{"formula": "Cd3HgZn2Te6", "sg": "Cm", "xc": "PBEsol", "transverse speed of sound in a polycrystal [km/s]": 1.640, "elastic Debye temperature [K]": 172.5}